Calculated properties

Calculations on a Mn_Ga center in InGaZnO₄ (IGZO) [No. 10] (Ga and Zn ordered in rows, charge +2, spin 1, about Cs symmetry, nucleus: In with 6 O at 2.13 to 2.28 Å, 3.61 Å from the atom with the most spin, mean of 2 alike) with PBEsol on HSE06 geometries (remark: the isotropic part lacks core polarization) yield a ¹¹⁵In isotropic hyperfine constant of 11.1 MHz and a ¹¹⁵In anisotropic HF coupling A_aniso (A∥ = A_iso + 2A_aniso) of 1.64 MHz.

Calculations on the cell's unreacted N-H bonds (22, held in place) around the step N-H* + SiMe3Cl → N-SiMe2Cl* + CH4 on β-Si₃N₄(0001) functionalized with NH₂ at 6.0/nm² and NH at 6.0/nm² (A_cell = 1.5 nm²) with PBEsol Born charges (remark: not checked against measurements; the product may have lower forms; rough, from few k-points) yield a post-reaction IR intensity summed over their stretching modes, with the field perpendicular to the surface of 200 km/mol.

With DD-PBE0, we obtain for the O-site F dopant in a-Ga₂O₃ (at an O site with original Ga–O bond lengths of 1.84, 1.84 and 1.91 Å, EF at the CBM, referenced to ½F₂ and ½O₂) (remark: a learned potential made the glass; not checked against measurements; one site in one model; may include the glass's own relaxation) a formation energy of the defect in the +1 charge state of 1.81 eV.

Calculations on hydroxylated m-HfO₂ (001) surface, bridging OH density 7.6 nm⁻², following replacement of 1.9 OH nm⁻² by Cl (A = 1.05 nm² per surface cell) with rev-vdW-DF2//r2SCAN+rVV10 yield a vacuum level shift relative to the unmodified surface, referenced to the electrostatic potential deep in the slab of 0.22 eV.